First-principles data

Within r2SCAN, averaged at 300 K, ellisite (Tl3AsS3) is found to have a mean hole effective mass m_h* of 1.08 mₑ.

Within r2SCAN, ScCuSi in P-62m is found to have a ΔE_f of -0.70 eV/atom.

Within r2SCAN+rVV10, α-BiBr is found to have a ΔE_f of -0.53 eV/atom.

La2RuH6 in Fm-3m was studied in r2SCAN, where its ρ equals 6.00 g/cm^3, its ΔE vs. competing phases equals 14 meV per atom, its cohesive energy (E_coh) equals 3.73 eV/atom and its DOS at the Fermi level equals 0.38 per eV per atom.

Within r2SCAN+rVV10, KTiO2 in R-3m is found to have a width of the hyperbolic energy window of 0.45 eV, a chroma C* of 14, a lightness L* of 30, a CIELAB red–green component of 4, a CIE 1976 colour parameter b* of -13 and a solar absorptance α_s (flat surface) of 68 %.

Ca2Nb2O7 in Cc was studied in r2SCAN (remark: without LO-TO splitting), where its highest-frequency Γ mode without LO–TO splitting equals 912 cm-1.

Within r2SCAN, CaGe2O5 in Pbam is found to have an effective mass of electrons of 0.34 mₑ.

Within r2SCAN+rVV10, RbAuI3 in C2/m is found to have a ΔE_f of -0.75 eV/atom.

Cs2PdAu in P-3m1 was studied in r2SCAN+rVV10, where its net spin moment equals 0.00 μB per atom.

Within HSE06, BaSrNF in R3m is found to have a theoretical E_gap of 2.52 eV.

Li7SbS6 in R3 was studied in r2SCAN, where its ρ equals 2.27 g/cm^3, its ΔE vs. competing phases equals 68 meV per atom and its cohesive energy (E_coh) equals 3.38 eV/atom.

gamma-In2S3 in P-3m1 was studied in r2SCAN, where its effective mass of electrons equals 0.32 mₑ.

Within HSE06, TiO(SeO4) in P21/c is found to have a theoretical E_gap of 5.05 eV.

Mn3GeS4 in Pm-3m was studied in HSE06, where its theoretical E_gap equals 0.35 eV.

Within r2SCAN+rVV10, Zn2Se4O9 in C2 is found to have a net spin moment of 0.00 μB per atom.

ordered VGa0.5Al2.5 in P-4m2 was studied in r2SCAN, where its mean atomic volume equals 14.4 Å^3/atom.

Within r2SCAN, static, by perturbation theory, K3SbO3 in P213 is found to have a powder-averaged static SHG coefficient of 0.04 pm/V and a maximum static SHG coefficient for parallel polarizations of 0.05 pm/V.

LiAsTe2 in R-3m was studied in HSE06, where its theoretical E_gap equals 1.23 eV.

Within r2SCAN+rVV10, BaSr3H4I4 in P4mm is found to have a net spin moment of 0.00 μB per atom.

Ca6Ti5GeO18 in P21/c was studied in r2SCAN, where its theoretical E_gap equals 2.98 eV.

Within r2SCAN, CsCaLu(CN2)F4 in Pnma is found to have a ρ of 3.96 g/cm^3, a ΔE vs. competing phases of 73 meV per atom and a cohesive energy (E_coh) of 5.50 eV/atom.

NaTl2GaF6 in R-3m was studied in r2SCAN, where its ρ equals 6.61 g/cm^3, its ΔE vs. competing phases equals 26 meV per atom and its cohesive energy (E_coh) equals 3.93 eV/atom.

Within optB86b-vdW, MgGa2As2Se2S2 in P-3m1 is found to have a net spin moment of 0.00 μB per atom.

RbAcZr2O6 in Pmn21 was studied in r2SCAN, where its mean atomic volume equals 14.5 Å^3/atom.